{"compound": "ClHOPb", "space_group": "C2/m", "system": "ultrathin sheet, 1L", "method": "rev-vdW-DF2", "separation of the outermost nuclei along the surface normal [angstrom]": 3.985, "a-axis length [angstrom]": 4.059, "cell parameter along the b axis [angstrom]": 10.54}
{"compound": "Sb2Te3", "system": "neutral Te vacancy (3-fold site) in a sheet, under -2% of biaxial strain in its plane, 45-atom cell", "method": "DFT-PBE", "separation of the outermost nuclei along the surface normal [angstrom]": 7.600, "mean radial displacement of the defect's first coordination shell (positive outward) [angstrom]": -0.073, "maximum host-atom displacement [angstrom]": 0.143}
{"compound": "iron selenide FeSe", "system": "P at the Se position in a sheet, 25% P-doped", "method": "DFT-PBEsol", "remark": "doubtful", "separation of the outermost nuclei along the surface normal [angstrom]": 2.785, "mean distance between the dopant and its 4 nearest neighbours [angstrom]": 2.166, "change in the in-plane area per atom [%]": -1.607}
{"compound": "tungsten telluride WTe₂", "system": "neutral Te vacancy defect in a sheet, 36-atom simulation cell", "method": "DFT-PBEsol", "separation of the outermost nuclei along the surface normal [angstrom]": 3.944, "mean radial displacement of the defect's first coordination shell (positive outward) [angstrom]": -0.148, "maximum host-atom displacement [angstrom]": 0.288}
{"compound": "Pt₂Se₃Te₃Zr", "system": "Sb at the Se position (next to 2 Pt and 1 Zr) in a sheet, 11.1% Sb-doped", "method": "DFT-r2SCAN", "separation of the outermost nuclei along the surface normal [angstrom]": 3.581, "mean distance between the dopant and its 3 nearest neighbours [angstrom]": 2.786, "change in the in-plane area per atom [%]": -1.054}
{"compound": "Ga₂GeTe₄", "system": "neutral Ga vacancy defect (site 1 of 2) in a sheet, 28-atom simulation cell", "method": "DFT-PBEsol", "separation of the outermost nuclei along the surface normal [angstrom]": 10.11, "mean radial displacement of the defect's first coordination shell (positive outward) [angstrom]": -0.026, "maximum host-atom displacement [angstrom]": 0.339}
{"compound": "BiSbSe₂Te", "system": "neutral Se vacancy defect (next to 2 Bi and 1 Sb) in a sheet, 20-atom simulation cell", "method": "DFT-PBEsol", "separation of the outermost nuclei along the surface normal [angstrom]": 7.167, "mean radial displacement of the defect's first coordination shell (positive outward) [angstrom]": -0.056, "maximum host-atom displacement [angstrom]": 0.161}
{"compound": "Sr2MgH6", "system": "(10-10) film, about 9 Å thick (on the ordered crystal's own axes), with I for the outermost H", "method": "DFT-PBEsol", "separation of the outermost nuclei along the surface normal [angstrom]": 10.64, "nearest-neighbor distance between a substituted site and the rest of the film [angstrom]": 3.141}